Relaxed structures from a DFT study of Li on Al's site next to Zn on Al's site in AlN (P63mc)

They can include metastable forms and reference structures, such as a clean host or a free molecule. Learned potentials proposed many of the starting structures, and made any amorphous part.

A periodic cell (Al148LiN150Zn, net moment 3 μB), relaxed in DD-r2SCAN (23.6% exact exchange):
300
Lattice="15.468 0 0 -7.734 13.3956 0 0 0 14.8518" pbc="T T T"
Al -0.001 1.786 0.001
Al 3.092 1.786 0.001
Al 6.186 1.785 0.003
Al 9.279 1.783 0.003
Al 12.373 1.784 0.002
Al -1.546 4.463 0.003
Al 1.546 4.464 0.001
Al 4.637 4.464 0.002
Al 10.828 4.466 0
Al -3.096 7.141 0
Al 0.001 7.145 0.002
Al 3.091 7.145 0.003
Al -4.645 9.824 0
Al -1.545 9.825 0.004
Al 1.546 9.824 0.002
Al 4.637 9.824 0.003
Al 7.734 9.824 0
Al -6.189 12.505 0.003
Al -3.093 12.504 0.002
Al -0.001 12.503 0.002
Al 3.092 12.502 0.002
Al 6.184 12.503 0.002
N -0.001 1.786 1.891
N 3.093 1.787 1.891
N 6.187 1.785 1.891
N 9.28 1.783 1.89
N 12.374 1.784 1.891
N -1.545 4.464 1.89
N 1.546 4.465 1.891
N 4.638 4.464 1.889
N 7.733 4.466 1.888
N 10.829 4.463 1.889
N -3.091 7.145 1.89
N 0.002 7.145 1.891
N 3.092 7.146 1.891
N 6.187 7.143 1.888
N 9.28 7.145 1.883
N -4.639 9.826 1.89
N -1.544 9.825 1.892
N 1.547 9.824 1.892
N 4.637 9.825 1.89
N 7.733 9.826 1.889
N -6.188 12.505 1.89
N -3.092 12.504 1.891
N 0 12.503 1.892
N 3.092 12.502 1.891
N 6.185 12.504 1.891
Al 1.547 0.895 2.476
Al 4.641 0.895 2.476
Al 7.733 0.894 2.478
Al 10.826 0.893 2.476
Al 13.921 0.893 2.476
Al 0.001 3.572 2.476
Al 3.094 3.573 2.477
Al 6.186 3.573 2.474
Al 9.278 3.571 2.469
Al 12.375 3.571 2.472
Al -1.544 6.25 2.471
Al 1.548 6.251 2.476
Al 4.641 6.251 2.474
Al 7.734 6.252 2.479
Al 10.827 6.251 2.467
Al -3.092 8.932 2.468
Al 0.001 8.931 2.476
Al 3.093 8.93 2.478
Al 6.185 8.929 2.469
Al 9.279 8.931 2.467
Al -4.64 11.613 2.471
Al -1.546 11.611 2.476
Al 1.546 11.61 2.477
Al 4.639 11.609 2.476
Al 7.733 11.612 2.472
N 1.547 0.895 4.366
N 4.639 0.895 4.365
N 7.734 0.894 4.368
N 10.828 0.892 4.365
N 13.922 0.894 4.366
N 0.001 3.572 4.366
N 3.093 3.572 4.367
N 6.183 3.571 4.359
N 9.283 3.567 4.354
N 12.38 3.569 4.362
N -1.539 6.249 4.36
N 4.637 6.249 4.359
N 10.837 6.248 4.358
N 1.548 6.25 4.365
N 7.737 6.254 4.373
N -3.089 8.934 4.358
N 0.001 8.931 4.367
N 3.093 8.931 4.368
N 6.184 8.936 4.354
N 9.282 8.941 4.358
N -4.639 11.618 4.36
N -1.546 11.611 4.367
N 1.546 11.61 4.367
N 4.639 11.611 4.365
N 7.733 11.617 4.362
Al 0 1.787 4.949
Al 12.374 1.784 4.948
Al -1.545 4.464 4.946
Al 10.827 4.456 4.931
Al -3.082 7.147 4.931
Al 0.005 7.144 4.947
Al 9.29 7.15 4.942
Al -4.633 9.833 4.931
Al -1.543 9.826 4.948
Al 7.725 9.828 4.931
Al -6.187 12.506 4.946
Al -3.092 12.508 4.947
Al 6.185 12.504 4.948
Al 3.094 1.788 4.95
Al 6.186 1.79 4.952
Al 9.281 1.787 4.952
Al 1.549 4.465 4.95
Al 4.643 4.467 4.952
Al 7.734 4.458 4.961
Al 3.096 7.143 4.952
Al 6.181 7.149 4.961
Al 1.549 9.824 4.951
Al 4.641 9.824 4.952
Al 0.001 12.505 4.951
Al 3.093 12.503 4.95
N -0.001 1.786 6.841
N 3.09 1.786 6.842
N 6.178 1.771 6.841
N 9.291 1.77 6.843
N 12.376 1.783 6.84
N 7.737 4.359 6.823
N -1.546 4.464 6.841
N 1.544 4.463 6.842
N 4.638 4.464 6.844
N 10.832 4.453 6.824
N -3.06 7.15 6.823
N 0.004 7.145 6.839
N 3.076 7.144 6.841
N 6.096 7.201 6.823
N 9.394 7.21 6.815
N -1.543 9.826 6.841
N 1.545 9.825 6.842
N 4.631 9.841 6.843
N 7.725 9.834 6.824
N -4.619 9.851 6.823
N -6.188 12.505 6.841
N -3.091 12.506 6.839
N 0 12.501 6.842
N 3.093 12.503 6.842
N 6.185 12.506 6.84
Al 10.853 6.251 7.331
Al 9.292 8.953 7.331
Al 1.545 0.895 7.424
Al 4.637 0.893 7.423
Al 7.732 0.894 7.421
Al 10.83 0.888 7.424
Al 13.922 0.894 7.422
Al 0.001 3.571 7.424
Al 3.094 3.573 7.425
Al 6.188 3.564 7.424
Al 9.278 3.56 7.421
Al 12.376 3.568 7.417
Al 1.545 6.249 7.423
Al -1.534 6.25 7.417
Al 4.633 6.257 7.424
Zn 7.757 6.265 7.375
Al -3.089 8.933 7.409
Al 0.003 8.93 7.421
Al 3.093 8.929 7.421
Al 6.175 8.935 7.421
Al -4.635 11.622 7.417
Al -1.546 11.613 7.421
Al 1.547 11.61 7.423
Al 4.637 11.615 7.424
Al 7.73 11.614 7.417
N 11.035 6.132 9.238
N 9.281 9.17 9.238
N 1.544 0.893 9.317
N 4.632 0.889 9.317
N 7.73 0.888 9.317
N 10.829 0.889 9.319
N 13.922 0.894 9.315
N 6.169 3.547 9.32
N -0.002 3.57 9.317
N 3.088 3.569 9.318
N 9.279 3.555 9.323
N 12.379 3.561 9.313
N -1.535 6.249 9.314
N 1.539 6.247 9.317
N 4.609 6.249 9.32
N -3.089 8.934 9.312
N -0.001 8.929 9.316
N 3.086 8.93 9.317
N 6.171 8.939 9.323
N -4.637 11.622 9.314
N -1.549 11.61 9.316
N 1.545 11.609 9.317
N 4.637 11.614 9.319
N 7.727 11.62 9.313
N 7.588 6.167 9.406
Li 9.245 7.124 9.797
Al 0 1.786 9.901
Al 3.09 1.786 9.901
Al 6.178 1.772 9.903
Al 9.278 1.767 9.903
Al 12.376 1.774 9.903
Al 7.717 4.395 9.932
Al 10.822 4.389 9.935
Al -1.545 4.461 9.903
Al 1.545 4.463 9.901
Al 4.636 4.463 9.901
Al 0.01 7.145 9.904
Al 3.076 7.144 9.903
Al -3.029 7.178 9.936
Al 6.117 7.165 9.932
Al -1.534 9.831 9.901
Al 1.545 9.825 9.901
Al 4.622 9.831 9.903
Al -4.579 9.864 9.935
Al 7.665 9.857 9.934
Al -6.19 12.507 9.903
Al -3.088 12.511 9.904
Al 0 12.501 9.901
Al 3.09 12.501 9.903
Al 6.177 12.511 9.903
N -0.002 1.785 11.792
N 3.091 1.784 11.792
N 6.183 1.78 11.795
N 9.28 1.78 11.794
N 12.373 1.785 11.793
N 7.732 4.446 11.81
N -1.549 4.465 11.792
N 1.543 4.464 11.792
N 4.637 4.464 11.795
N 10.826 4.457 11.801
N -3.089 7.148 11.8
N -0.003 7.144 11.794
N 3.086 7.145 11.795
N 9.281 7.145 11.804
N 6.169 7.153 11.81
N -4.635 9.827 11.8
N -1.549 9.823 11.791
N 1.543 9.823 11.792
N 4.634 9.826 11.794
N 7.725 9.827 11.801
N -6.189 12.501 11.792
N -3.096 12.501 11.794
N -0.002 12.5 11.792
N 3.091 12.502 11.793
N 6.185 12.503 11.793
Al 7.745 6.258 12.349
Al 1.545 0.894 12.378
Al 4.637 0.892 12.38
Al 7.731 0.89 12.379
Al 10.826 0.89 12.379
Al 13.92 0.893 12.38
Al -0.001 3.571 12.378
Al 3.091 3.571 12.377
Al 6.179 3.567 12.385
Al 9.277 3.564 12.392
Al 12.376 3.57 12.385
Al -1.545 6.247 12.386
Al 1.544 6.249 12.38
Al 4.631 6.248 12.385
Al 10.806 6.261 12.363
Al -3.092 8.932 12.393
Al -0.001 8.93 12.379
Al 3.089 8.93 12.379
Al 6.178 8.932 12.392
Al 9.278 8.908 12.363
Al -4.643 11.614 12.386
Al -1.548 11.61 12.379
Al 1.544 11.609 12.378
Al 4.637 11.61 12.379
Al 7.732 11.613 12.385
N 1.545 0.893 14.267
N 4.638 0.892 14.269
N 7.732 0.891 14.268
N 10.827 0.892 14.268
N 13.92 0.893 14.268
N -0.001 3.571 14.267
N 3.09 3.571 14.267
N 6.182 3.569 14.272
N 9.281 3.569 14.275
N 12.376 3.57 14.27
N -1.546 6.25 14.271
N 4.634 6.249 14.272
N 7.728 6.248 14.258
N 10.832 6.248 14.265
N 1.544 6.25 14.269
N -3.093 8.931 14.275
N -0.001 8.931 14.268
N 3.091 8.931 14.268
N 6.184 8.933 14.275
N 9.28 8.936 14.265
N -4.641 11.612 14.271
N -1.548 11.609 14.268
N 1.545 11.609 14.268
N 4.639 11.61 14.268
N 7.732 11.613 14.27
Al 7.73 4.468 14.849
Al 6.188 7.14 14.849
Al 9.277 7.142 14.834

A periodic cell (Al148LiN150Zn, charge -1, net moment 2 μB), relaxed in DD-r2SCAN (23.6% exact exchange):
300
Lattice="15.468 0 0 -7.734 13.3956 0 0 0 14.8518" pbc="T T T"
Al -0.008 1.783 0.001
Al 3.09 1.787 0.002
Al 6.183 1.798 0.003
Al -1.547 4.466 0.001
Al 1.545 4.463 0.002
Al 4.638 4.465 0.002
Al 7.728 4.471 0.002
Al -3.095 7.144 -0.001
Al -0.005 7.135 0.003
Al 3.101 7.136 0.003
Al 6.189 7.138 0.002
Al 9.279 7.144 -0.001
Al 1.554 9.737 0.028
Al -4.642 9.824 -0.001
Al -6.187 12.504 0.001
Al -3.105 12.504 0.003
Al -0.072 12.554 0.028
N 0.002 1.788 1.894
N 3.09 1.788 1.893
N 6.173 1.809 1.893
N 9.266 1.807 1.899
N 12.389 1.813 1.894
N -1.543 4.47 1.893
N 1.546 4.463 1.893
N 4.637 4.464 1.893
N 7.727 4.474 1.895
N 10.826 4.471 1.893
N -3.095 7.146 1.892
N -0.011 7.127 1.892
N 3.105 7.122 1.893
N 6.19 7.136 1.895
N 9.28 7.145 1.892
N 1.55 9.692 1.859
N -4.641 9.823 1.892
N -1.547 9.824 1.889
N 4.65 9.801 1.899
N 7.737 9.821 1.893
N -6.182 12.505 1.893
N -3.115 12.503 1.892
N 6.216 12.503 1.894
N -0.113 12.573 1.859
N 3.182 12.554 2.059
Al 1.545 0.894 2.475
Al 4.64 0.895 2.473
Al 7.722 0.904 2.479
Al 13.918 0.892 2.47
Al 10.831 0.962 2.473
Al -0.001 3.572 2.475
Al 3.092 3.572 2.476
Al 6.183 3.58 2.479
Al 9.274 3.583 2.475
Al 12.379 3.584 2.473
Al -1.55 6.249 2.478
Al 4.644 6.245 2.479
Al 1.547 6.251 2.473
Al 7.735 6.253 2.479
Al 10.827 6.254 2.474
Al -3.091 8.933 2.473
Al 0.002 8.919 2.476
Al 3.096 8.916 2.479
Al 6.193 8.92 2.475
Al 9.282 8.93 2.474
Al -4.645 11.609 2.478
Al -1.556 11.619 2.476
Zn 1.503 11.585 2.463
Al 4.701 11.579 2.473
Al 7.746 11.609 2.473
N 1.547 0.893 4.368
N 4.638 0.895 4.367
N 7.729 0.901 4.374
N 10.829 0.908 4.371
N 13.923 0.895 4.366
N -0.001 3.573 4.368
N 3.093 3.573 4.368
N 6.185 3.577 4.371
N 9.279 3.579 4.369
N 12.375 3.579 4.368
N 4.643 6.249 4.371
N -1.549 6.252 4.37
N 1.546 6.25 4.367
N 7.736 6.253 4.37
N 10.828 6.255 4.367
N -3.093 8.932 4.367
N -0.001 8.928 4.371
N 3.097 8.924 4.374
N 6.192 8.927 4.369
N 9.283 8.93 4.367
N -4.642 11.609 4.37
N -1.55 11.611 4.371
N 4.653 11.605 4.371
N 7.74 11.608 4.368
N 1.553 11.614 4.486
Al -0.001 1.787 4.949
Al 3.093 1.786 4.95
Al 12.378 1.791 4.949
Al 1.546 4.466 4.95
Al 0 7.146 4.95
Al -1.543 9.827 4.948
Al -3.093 12.503 4.95
Al 6.192 12.504 4.949
Al 6.185 1.788 4.951
Al 9.277 1.789 4.95
Al -1.547 4.467 4.952
Al 4.639 4.465 4.953
Al 7.733 4.467 4.953
Al 10.827 4.468 4.95
Al -3.094 7.147 4.95
Al 3.094 7.143 4.951
Al 6.188 7.144 4.953
Al 9.282 7.146 4.952
Al -4.639 9.824 4.95
Al 1.55 9.828 4.955
Al 4.64 9.821 4.95
Al 7.735 9.824 4.95
Al -6.186 12.503 4.952
Al 0.005 12.505 4.955
Al 3.098 12.506 4.95
N 0 1.787 6.841
N 3.091 1.787 6.842
N 6.182 1.791 6.842
N 9.281 1.79 6.842
N 12.377 1.791 6.84
N -1.547 4.466 6.843
N 1.545 4.464 6.842
N 4.638 4.465 6.844
N 7.733 4.467 6.843
N 10.827 4.468 6.842
N -3.095 7.145 6.842
N -0.002 7.14 6.842
N 3.094 7.139 6.842
N 6.187 7.144 6.843
N 9.281 7.145 6.843
N -4.642 9.824 6.842
N -1.549 9.823 6.841
N 4.643 9.823 6.842
N 7.735 9.824 6.842
N -6.188 12.504 6.843
N -3.099 12.505 6.842
N 6.192 12.504 6.84
N 1.547 9.812 6.856
N -0.011 12.51 6.856
N 3.109 12.512 6.85
Al 1.545 0.894 7.426
Al 4.638 0.894 7.424
Al 7.732 0.898 7.423
Al 10.83 0.896 7.426
Al 13.92 0.894 7.426
Al -0.001 3.572 7.426
Al 3.092 3.572 7.426
Al 6.186 3.574 7.426
Al 9.281 3.573 7.426
Al 12.374 3.573 7.427
Al -1.548 6.251 7.425
Al 1.546 6.25 7.424
Al 4.64 6.251 7.426
Al 7.734 6.252 7.428
Al 10.827 6.252 7.427
Al -3.095 8.931 7.424
Al -0.002 8.928 7.422
Al 3.096 8.927 7.423
Al 6.188 8.931 7.426
Al 9.28 8.931 7.427
Al -4.643 11.61 7.425
Al -1.551 11.611 7.422
Al 1.551 11.613 7.402
Al 4.644 11.612 7.426
Al 7.733 11.61 7.427
N 1.544 0.893 9.317
N 4.637 0.895 9.314
N 7.731 0.901 9.311
N 10.827 0.896 9.314
N 13.92 0.893 9.314
N -0.002 3.571 9.317
N 3.091 3.572 9.317
N 6.185 3.575 9.316
N 9.28 3.575 9.314
N 12.372 3.573 9.316
N -1.55 6.249 9.316
N 1.546 6.249 9.314
N 4.641 6.25 9.316
N 7.734 6.252 9.317
N 10.826 6.251 9.318
N -3.098 8.929 9.315
N -0.007 8.926 9.312
N 3.098 8.925 9.311
N 6.189 8.93 9.314
N 9.279 8.93 9.318
N -4.645 11.609 9.316
N -1.555 11.608 9.312
N 1.548 11.611 9.31
N 4.642 11.609 9.314
N 7.733 11.609 9.316
Al -0.005 1.784 9.904
Al 3.09 1.786 9.902
Al 6.185 1.788 9.899
Al 9.282 1.787 9.902
Al 12.372 1.785 9.907
Al -1.55 4.463 9.903
Al 1.544 4.464 9.902
Al 4.639 4.465 9.901
Al 7.734 4.465 9.902
Al 10.826 4.464 9.905
Al -3.096 7.144 9.902
Al -0.002 7.141 9.898
Al 3.093 7.143 9.899
Al 6.186 7.146 9.902
Al 9.279 7.145 9.903
Al -4.643 9.824 9.902
Al -1.55 9.823 9.895
Al 1.547 9.818 9.877
Al 4.641 9.825 9.902
Al 7.731 9.825 9.905
Al -6.192 12.502 9.903
Al -3.098 12.504 9.898
Al -0.005 12.507 9.877
Al 3.099 12.507 9.902
Al 6.184 12.503 9.907
N -0.002 1.786 11.793
N 3.09 1.786 11.792
N 6.18 1.789 11.787
N 9.274 1.789 11.781
N 12.375 1.786 11.788
N -1.549 4.464 11.791
N 1.544 4.464 11.792
N 4.637 4.464 11.79
N 7.731 4.466 11.79
N 10.826 4.465 11.794
N -3.095 7.144 11.792
N -0.002 7.138 11.786
N 3.092 7.138 11.787
N 6.186 7.143 11.79
N 9.28 7.145 11.793
N -4.642 9.823 11.792
N -1.55 9.823 11.783
N 1.545 9.812 11.765
N 4.639 9.818 11.781
N 7.732 9.823 11.794
N -6.19 12.503 11.791
N -3.101 12.505 11.786
N -0.012 12.509 11.765
N 3.093 12.503 11.799
N 6.186 12.505 11.788
Al 1.543 11.608 12.295
Al 1.542 0.892 12.379
Al 4.638 0.894 12.377
Al 7.734 0.899 12.367
Al 10.822 0.898 12.422
Al 13.913 0.89 12.384
Al -0.004 3.57 12.379
Al 3.091 3.572 12.377
Al 6.186 3.574 12.376
Al 9.278 3.568 12.384
Al 12.372 3.566 12.384
Al -1.549 6.248 12.376
Al 10.826 6.249 12.38
Al 1.546 6.25 12.377
Al 4.64 6.251 12.376
Al 7.732 6.251 12.378
Al -3.095 8.931 12.377
Al -0.002 8.927 12.362
Al 3.098 8.929 12.367
Al 6.182 8.932 12.384
Al 9.277 8.931 12.379
Al -4.645 11.611 12.376
Al -1.552 11.611 12.362
Al 4.641 11.604 12.422
Al 7.726 11.612 12.384
N -0.013 8.915 14.247
N 1.324 11.482 14.183
N -1.567 11.607 14.247
N 1.547 0.895 14.269
N 4.637 0.895 14.269
N 7.722 0.914 14.252
N 13.921 0.894 14.272
N 10.811 0.998 14.258
N 0.001 3.573 14.269
N 3.092 3.572 14.268
N 6.181 3.579 14.265
N 9.264 3.595 14.271
N 12.383 3.59 14.27
N 1.546 6.249 14.269
N 4.643 6.244 14.265
N -1.549 6.252 14.265
N 7.734 6.252 14.268
N 10.827 6.255 14.269
N -3.095 8.931 14.267
N 3.105 8.912 14.252
N 6.198 8.906 14.271
N 9.282 8.93 14.269
N 4.722 11.545 14.258
N -4.642 11.609 14.265
N 7.753 11.61 14.27
Al 9.289 1.792 14.849
Al 12.353 1.782 14.845
Al 10.825 4.462 14.849
Al -1.545 9.825 14.85
Al 4.649 9.829 14.849
Al 7.729 9.825 14.849
Li 3.174 12.55 14.772
Al 6.172 12.488 14.845

A periodic cell (Al148LiN150Zn, charge -2, net moment 1 μB), relaxed in DD-r2SCAN (23.6% exact exchange):
300
Lattice="15.468 0 0 -7.734 13.3956 0 0 0 14.8518" pbc="T T T"
Al -0.005 1.784 0.001
Al 3.093 1.787 0.002
Al 6.192 1.783 0.001
Al -1.546 4.468 0.002
Al 1.546 4.466 0.002
Al 4.638 4.465 0.001
Al 7.728 4.467 0.001
Al -0.004 7.142 0.003
Al 6.184 7.14 0.001
Al 9.277 7.143 -0.001
Al 3.092 7.152 0.001
Al -6.185 12.504 0.002
Al -3.098 12.502 0.003
N 0.004 1.789 1.895
N 3.09 1.789 1.894
N 6.171 1.809 1.893
N 9.266 1.807 1.895
N 12.394 1.817 1.895
N -1.543 4.47 1.895
N 1.547 4.462 1.894
N 4.637 4.464 1.894
N 7.726 4.474 1.895
N 10.825 4.47 1.893
N -3.097 7.143 1.893
N -0.013 7.121 1.895
N 3.104 7.121 1.893
N 6.19 7.135 1.895
N 9.279 7.144 1.893
N 1.544 9.689 1.85
N -4.644 9.822 1.893
N -1.553 9.821 1.888
N 4.65 9.802 1.895
N 7.737 9.821 1.893
N -6.182 12.505 1.895
N -3.122 12.504 1.895
N 6.222 12.506 1.895
N -0.118 12.569 1.85
N 3.188 12.558 2.084
Zn 1.506 11.587 2.438
Al 1.547 0.894 2.474
Al 4.641 0.893 2.47
Al 7.723 0.891 2.464
Al 13.918 0.892 2.468
Al 10.832 0.961 2.462
Al 0 3.573 2.474
Al 3.093 3.573 2.475
Al 6.183 3.577 2.476
Al 9.273 3.578 2.47
Al 12.379 3.584 2.471
Al -1.55 6.25 2.477
Al 4.641 6.247 2.476
Al 1.546 6.254 2.47
Al 7.733 6.252 2.477
Al 10.826 6.253 2.473
Al -3.09 8.933 2.47
Al 0.005 8.922 2.462
Al 3.085 8.923 2.464
Al 6.188 8.922 2.47
Al 9.28 8.93 2.473
Al -4.644 11.609 2.477
Al -1.552 11.62 2.462
Al 4.7 11.581 2.462
Al 7.746 11.609 2.471
N 1.547 0.893 4.368
N 4.637 0.895 4.367
N 7.729 0.901 4.367
N 10.83 0.911 4.367
N 13.924 0.895 4.367
N -0.001 3.573 4.368
N 3.092 3.573 4.369
N 6.185 3.577 4.37
N 9.278 3.579 4.367
N 12.375 3.58 4.368
N 1.546 6.249 4.367
N 4.642 6.248 4.37
N -1.551 6.251 4.37
N 7.735 6.253 4.37
N 10.826 6.254 4.367
N -3.096 8.93 4.365
N -0.004 8.926 4.366
N 3.097 8.923 4.367
N 6.191 8.926 4.367
N 9.281 8.929 4.367
N -4.644 11.608 4.37
N -1.554 11.61 4.366
N 4.656 11.604 4.367
N 7.74 11.608 4.368
N 1.55 11.613 4.486
Al -0.001 1.786 4.948
Al 3.094 1.786 4.949
Al 6.188 1.786 4.945
Al 9.276 1.785 4.943
Al 12.376 1.79 4.946
Al 1.546 4.467 4.949
Al 10.826 4.466 4.948
Al -3.095 7.147 4.949
Al -0.001 7.148 4.945
Al 3.093 7.146 4.945
Al -4.64 9.823 4.949
Al -1.543 9.827 4.941
Al 1.548 9.83 4.943
Al 4.636 9.821 4.943
Al 7.733 9.823 4.948
Al -3.092 12.502 4.945
Al 0.005 12.502 4.943
Al 3.094 12.504 4.938
Al 6.19 12.503 4.946
Al -1.548 4.467 4.951
Al 4.639 4.466 4.952
Al 7.733 4.466 4.95
Al 6.186 7.145 4.95
Al 9.28 7.145 4.951
Al -6.187 12.502 4.951
N 0 1.787 6.84
N 3.091 1.787 6.841
N 6.182 1.791 6.839
N 9.28 1.789 6.837
N 12.377 1.791 6.838
N -1.547 4.465 6.842
N 1.546 4.464 6.841
N 4.638 4.465 6.843
N 7.732 4.467 6.842
N 10.827 4.467 6.84
N -3.096 7.144 6.841
N -0.003 7.14 6.839
N 3.094 7.139 6.839
N 6.187 7.144 6.842
N 9.28 7.145 6.843
N -4.643 9.823 6.841
N -1.55 9.823 6.837
N 1.546 9.808 6.847
N 4.642 9.823 6.837
N 7.735 9.823 6.84
N -6.188 12.504 6.842
N -3.1 12.504 6.839
N -0.014 12.511 6.847
N 3.11 12.513 6.841
N 6.192 12.504 6.838
Al 1.545 0.893 7.426
Al 4.64 0.893 7.423
Al 7.732 0.894 7.421
Al 10.829 0.892 7.424
Al 13.919 0.893 7.424
Al -0.002 3.572 7.426
Al 3.092 3.572 7.426
Al 6.186 3.572 7.425
Al 9.28 3.57 7.424
Al 12.373 3.572 7.426
Al -1.548 6.252 7.425
Al 1.546 6.252 7.423
Al 4.639 6.252 7.425
Al 7.733 6.251 7.427
Al 10.827 6.251 7.428
Al -3.093 8.932 7.424
Al 0 8.93 7.421
Al 3.093 8.93 7.421
Al 6.184 8.932 7.424
Al 9.279 8.931 7.428
Al -4.642 11.61 7.425
Al -1.548 11.611 7.421
Al 1.55 11.612 7.391
Al 4.64 11.613 7.424
Al 7.732 11.61 7.426
N 1.545 0.893 9.316
N 4.637 0.894 9.312
N 7.731 0.899 9.307
N 10.827 0.894 9.31
N 13.92 0.894 9.311
N -0.002 3.572 9.316
N 3.092 3.572 9.316
N 6.185 3.574 9.314
N 9.28 3.574 9.312
N 12.372 3.573 9.314
N -1.55 6.25 9.314
N 1.545 6.25 9.312
N 4.64 6.25 9.314
N 7.733 6.252 9.317
N 10.825 6.251 9.318
N -3.097 8.929 9.314
N -0.006 8.927 9.308
N 3.096 8.927 9.307
N 6.188 8.93 9.312
N 9.278 8.93 9.318
N -4.644 11.609 9.314
N -1.553 11.608 9.308
N 1.548 11.611 9.292
N 4.64 11.61 9.31
N 7.732 11.609 9.314
Al -0.005 1.784 9.904
Al 3.092 1.785 9.903
Al 6.188 1.784 9.901
Al 9.282 1.782 9.903
Al 12.369 1.782 9.907
Al -1.55 4.464 9.904
Al 1.544 4.466 9.903
Al 4.64 4.466 9.902
Al 7.734 4.463 9.903
Al 10.826 4.462 9.906
Al -3.095 7.144 9.903
Al -0.001 7.146 9.9
Al 3.092 7.148 9.901
Al 6.185 7.147 9.903
Al 9.279 7.144 9.905
Al -4.642 9.824 9.903
Al -1.546 9.825 9.899
Al 1.547 9.829 9.889
Al 4.637 9.828 9.903
Al 7.729 9.825 9.906
Al -6.191 12.502 9.904
Al -3.093 12.502 9.9
Al 0.004 12.501 9.889
Al 3.089 12.501 9.914
Al 6.18 12.502 9.907
N 0 1.787 11.792
N 3.091 1.786 11.792
N 6.18 1.789 11.786
N 9.275 1.789 11.779
N 12.378 1.787 11.784
N -1.548 4.465 11.79
N 1.545 4.464 11.792
N 4.638 4.465 11.791
N 7.731 4.466 11.79
N 10.825 4.464 11.794
N -3.096 7.144 11.792
N -0.003 7.139 11.785
N 3.092 7.139 11.786
N 6.186 7.143 11.79
N 9.279 7.144 11.794
N -4.643 9.823 11.792
N -1.551 9.822 11.784
N 1.545 9.813 11.765
N 4.639 9.818 11.779
N 7.731 9.824 11.794
N -6.189 12.503 11.79
N -3.101 12.504 11.785
N -0.011 12.508 11.765
N 3.088 12.501 11.795
N 6.188 12.507 11.784
Al 1.543 0.892 12.379
Al 4.641 0.891 12.379
Al 7.737 0.888 12.374
Al 10.823 0.888 12.426
Al 13.912 0.889 12.384
Al -0.003 3.571 12.379
Al 3.092 3.572 12.378
Al 6.186 3.57 12.378
Al 9.278 3.562 12.387
Al 12.372 3.563 12.386
Al 10.826 6.248 12.381
Al -1.547 6.251 12.379
Al 1.545 6.254 12.379
Al 4.637 6.253 12.378
Al 7.73 6.25 12.38
Al -3.092 8.933 12.38
Al 0.004 8.934 12.378
Al 3.09 8.937 12.374
Al 6.176 8.935 12.387
Al 9.276 8.932 12.381
Al -4.642 11.611 12.379
Al -1.543 11.613 12.378
Al 1.535 11.604 12.414
Al 4.632 11.61 12.426
Al 7.724 11.613 12.386
N 1.417 11.535 14.229
N 1.549 0.897 14.27
N 4.634 0.896 14.269
N 7.722 0.906 14.252
N 13.929 0.898 14.271
N 10.825 1.013 14.255
N 0.003 3.574 14.27
N 3.092 3.572 14.268
N 6.18 3.575 14.267
N 9.263 3.594 14.272
N 12.388 3.593 14.271
N -1.55 6.248 14.267
N 1.546 6.246 14.269
N 4.639 6.245 14.267
N 7.731 6.251 14.268
N 10.825 6.252 14.27
N -3.1 8.927 14.268
N -0.023 8.898 14.254
N 3.098 8.916 14.252
N 6.196 8.906 14.272
N 9.28 8.929 14.27
N 4.742 11.549 14.255
N -4.646 11.61 14.267
N -1.587 11.608 14.254
N 7.758 11.612 14.271
Li 3.06 12.485 14.691
Al 9.29 1.775 14.841
Al 12.355 1.78 14.843
Al 10.825 4.457 14.847
Al -1.539 9.829 14.842
Al 1.537 9.833 14.846
Al 4.635 9.839 14.841
Al 7.724 9.827 14.847
Al 0.002 12.491 14.846
Al 6.171 12.491 14.843
Al -3.093 7.144 14.85
Al -4.642 9.825 14.85
